Computed values

RuO4 adsorbed on CsCl-type RuSi(110), Ru/Si termination, Cl precoverage 6.2 nm⁻² (0.97 nm² cell) was studied in rev-vdW-DF2 (remark: the surface itself rearranges; the layer rearranges into a higher form than its reference, and a lower one may exist; the search may have missed a lower arrangement of the layer), where its closest Ru(ads)–Si(surf) contact equals 2.26 angstrom, its shortest bond from adsorbate Ru to surface Ru equals 2.61 angstrom, its closest O(ads)–Si(surf) contact equals 1.68 angstrom, its closest O(ads)–Ru(surf) contact equals 2.13 angstrom and its longest ruthenium-oxygen bond length in the adsorbate equals 2.16 angstrom.